{"compound": "triclinic KSeO4", "space_group": "P-1, No. 2", "method": "PBEsol+D3", "remark": "doubtful: it includes the strain energy of another functional's geometry", "formation enthalpy [eV per atom]": -1.04}
{"compound": "orthorhombic ScPb2NbO6", "space_group": "Amm2, No. 38", "method": "GGA-PBEsol", "formation enthalpy [eV per atom]": -2.39}
{"compound": "orthorhombic Ni2CuIn3", "space_group": "Cmmm, No. 65", "method": "HSE", "remark": "doubtful: it includes the strain energy of another functional's geometry", "formation enthalpy [eV per atom]": -0.20}
{"compound": "Ag2CuSbTe4", "space_group": "I-42m", "method": "r²SCAN", "formation enthalpy [eV per atom]": -0.05}
{"compound": "Ge2Si", "space_group": "Fm-3m", "method": "GGA-PBEsol", "formation enthalpy [eV per atom]": 0.34}
{"compound": "trigonal TiNb2Mo2N5", "space_group": "P3m1, No. 156", "method": "GGA-PBEsol", "formation enthalpy [eV per atom]": -1.08}
{"compound": "CrPdFe2Ni2", "space_group": "Imm2", "method": "HSE", "remark": "not the ground state", "formation enthalpy [eV per atom]": -0.07}
{"compound": "rhombohedral calcium hexafluoroplumbate (CaPbF6)", "space_group": "R-3, No. 148", "method": "r²SCAN", "formation enthalpy [eV per atom]": -2.91}
{"compound": "trigonal Ag2SbGaO4", "space_group": "P-3m1, No. 164", "method": "WC", "remark": "doubtful: it includes the strain energy of another functional's geometry", "formation enthalpy [eV per atom]": -0.87}
{"compound": "hexagonal Ti6PtTe2", "space_group": "P-62m, No. 189", "method": "WC", "remark": "doubtful: it includes the strain energy of another functional's geometry", "formation enthalpy [eV per atom]": -0.59}
{"compound": "monoclinic Cu2CdSnS2Se2", "space_group": "C2, No. 5", "method": "r2SCAN-L", "formation enthalpy [eV per atom]": -0.46}
{"compound": "monoclinic GeAlGaO4", "space_group": "Cc, No. 9", "method": "AM05", "remark": "doubtful: it includes the strain energy of another functional's geometry", "formation enthalpy [eV per atom]": -1.98}